DFT results

tetragonal AgTiZr (I4mm, no. 107)
functional: r²SCAN
remark: without LO-TO splitting
highest phonon wavenumber at q = 0 (without LO–TO splitting): 250 cm^-1

tetragonal GaMnSi (I4/mmm, no. 139)
functional: HISS
remark: without LO-TO splitting
highest phonon wavenumber at q = 0 (without LO–TO splitting): 530 cm^-1

FeRhNi (I4mm)
functional: SevenNet-l3i5 (machine-learned potential)
remark: doubtful: it relaxed to a cell whose proportions differ from the given one's by over 8%; without LO-TO splitting
highest phonon wavenumber at q = 0 (without LO–TO splitting): 409 cm^-1

tetragonal In₃AgP₂Te₂ (P4̄m2, no. 115)
functional: PET-MAD-S 1.6 (machine-learned potential)
remark: without LO-TO splitting
highest phonon wavenumber at q = 0 (without LO–TO splitting): 303 cm^-1

TiNbMoIr (F-43m)
functional: BEEF-vdW
remark: without LO-TO splitting
highest phonon wavenumber at q = 0 (without LO–TO splitting): 242 cm^-1

Fr2SnCl4 (I4/mmm)
functional: PET-MAD-S 1.6 (machine-learned potential)
remark: without LO-TO splitting
highest phonon wavenumber at q = 0 (without LO–TO splitting): 180 cm^-1

PbSiCSn (R3m)
functional: HSE
remark: without LO-TO splitting
highest phonon wavenumber at q = 0 (without LO–TO splitting): 819 cm^-1

rhombohedral SnScSbTe₄ (R3m, no. 160)
functional: r2SCAN+rVV10
remark: without LO-TO splitting
highest phonon wavenumber at q = 0 (without LO–TO splitting): 232 cm^-1

monoclinic PbSnAu₂Ag₂O₄ (C2, no. 5), -1% (001) biaxial strain
functional: GGA-PBEsol
remark: without LO-TO splitting
highest phonon wavenumber at q = 0 (without LO–TO splitting): 536 cm^-1

rhombohedral CdNi₂Sr (R3̄m, no. 166)
functional: MACE-MPA-0 (machine-learned potential)
remark: without LO-TO splitting
highest phonon wavenumber at q = 0 (without LO–TO splitting): 209 cm^-1

tetragonal VNa₂KO₄ (I4̄2m, no. 121), at 2.5 GPa
functional: HSE
remark: without LO-TO splitting
highest phonon wavenumber at q = 0 (without LO–TO splitting): 870 cm^-1

HfSn3Zr4N2 (Fmmm)
functional: r²SCAN
remark: without LO-TO splitting
highest phonon wavenumber at q = 0 (without LO–TO splitting): 566 cm^-1

tetragonal PbMnAg₂S₄ (I4̄2m, no. 121)
functional: HSE
remark: doubtful: it relaxed to a cell whose proportions differ from the given one's by over 8%; without LO-TO splitting
highest phonon wavenumber at q = 0 (without LO–TO splitting): 299 cm^-1

rhombohedral ordered In₀.₅Ga₂.₅BN₄ (R3m, no. 160)
functional: r²SCAN
remark: without LO-TO splitting
highest phonon wavenumber at q = 0 (without LO–TO splitting): 1181 cm^-1

tetragonal InCuPt₂ (I4/mmm, no. 139)
functional: PET-OMat-S (machine-learned potential)
remark: without LO-TO splitting
highest phonon wavenumber at q = 0 (without LO–TO splitting): 187 cm^-1

alpha′-Ag3In (Pm-3m)
functional: PBEsol+SOC
remark: without LO-TO splitting
highest phonon wavenumber at q = 0 (without LO–TO splitting): 158 cm^-1

rhombohedral YBiSbInO₆ (R3, no. 146), at 2 GPa
functional: r²SCAN
remark: without LO-TO splitting
highest phonon wavenumber at q = 0 (without LO–TO splitting): 668 cm^-1

rhombohedral sodium lutetium sulfide (R3̄m, no. 166), -3% (0001) biaxial strain
functional: r²SCAN
remark: without LO-TO splitting
highest phonon wavenumber at q = 0 (without LO–TO splitting): 306 cm^-1

rhombohedral Al₄Pt (R3̄m, no. 166), with the lattice vectors of NiAl₄
functional: EAM (force field)
remark: without LO-TO splitting
highest phonon wavenumber at q = 0 (without LO–TO splitting): 315 cm^-1

tetragonal Tl₂CuAgS₄ (I4̄2m, no. 121)
functional: GGA-PBEsol
remark: without LO-TO splitting
highest phonon wavenumber at q = 0 (without LO–TO splitting): 290 cm^-1

monoclinic ordered Hf₀.₅Ti₀.₅MoN₂ (P2/m, no. 10)
functional: PET-MAD-S 1.6 (machine-learned potential)
remark: without LO-TO splitting
highest phonon wavenumber at q = 0 (without LO–TO splitting): 576 cm^-1

orthorhombic AlRuTa₂ (Immm, no. 71)
functional: MACE-MPA-0 (machine-learned potential)
remark: without LO-TO splitting
highest phonon wavenumber at q = 0 (without LO–TO splitting): 258 cm^-1

monoclinic CaLi₂I₄ (C2/m, no. 12)
functional: r²SCAN
remark: without LO-TO splitting
highest phonon wavenumber at q = 0 (without LO–TO splitting): 311 cm^-1

trigonal BAl₃P₃Sb (P3m1, no. 156)
functional: GGA-PBEsol
remark: without LO-TO splitting
highest phonon wavenumber at q = 0 (without LO–TO splitting): 662 cm^-1